Simulation summary

Si (elemental silicon), Li-Zn pair (Li_i–Zn_Si), charge -1, C3v symmetry
functional: RPBE at r²SCAN's lattice
length of the Li–Zn bond at the defect center in a supercell of 64 lattice sites with single-k-point sampling: 2.349 Å